DFT results

Crystal & System & Functional & Remark & Result \\
\hline
non-crystalline ZnSnO3 & reaction Zn-O + HF → Zn-F + H-O of one molecule with one Zn-O bond, at one 1.99 Å bond picked as typical, with the attacked Zn bonded to 4 O, and the leaving O to 4 Zn at angles of 90°, 109° and 113° to the bond & r²SCAN+rVV10 & a learned potential made the glass & calculated zone-centre energy gap of the cell prior to the molecule's arrival 1.24 eV \\
scission of surface-bound Ni(CO)4 into surface-bound Ni(CO)3 and CO on the Al/Ni termination of NiAl(110) & - & harmonic transition-state theory on RPBE//rev-vdW-DF2 & no saddle was found on the path & log10 of the site-normalized backward rate constant in s⁻¹ at unit coverages, 300 °C 9.0; reactive sticking coefficient at 300 °C (log10) -1.1 \\